GGA-PBEsol gives HfZnGa (space group P63/mmc) (remark: without LO-TO splitting) a maximum zone-center phonon frequency (no LO-TO splitting) of 257 cm^-1.
SevenNet-0 (machine-learned potential) predicts that ZrNbMn2 (space group #123) (remark: without LO-TO splitting) has a maximum zone-center phonon frequency (no LO-TO splitting) of 219 cm^-1.
PET-OMAD-S (machine-learned potential) predicts that Au2CuSn4 (space group C2/m) (remark: without LO-TO splitting) has a maximum zone-center phonon frequency (no LO-TO splitting) of 193 cm^-1.
GGA-PBEsol predicts that Mg3Cd2ZnTe6 (space group #156) (remark: without LO-TO splitting) has a maximum zone-center phonon frequency (no LO-TO splitting) of 277 cm^-1.